Simulation summary

| compound | space group | case | method | remark | result |
|---|---|---|---|---|---|
| TiCuAu | P6/mmm | - | LDA | doubtful: it includes the strain energy of another functional's geometry | E_form -0.16 eV atom⁻¹ |
| Hf₄Pt₃Ag | Pm | - | r²SCAN | - | θD^el 218.2 K |
| InSiTe₃ | - | ultrathin sheet, -3% in-plane biaxial strain | LDA | - | EA 4.33 eV |
| ZnGaF₅ | Immm | uniaxial strain ∥ [100]: +1.5% | r²SCAN | doubtful: two programs disagree under PBEsol | E(ε) − E(0) 1.594 meV/atom |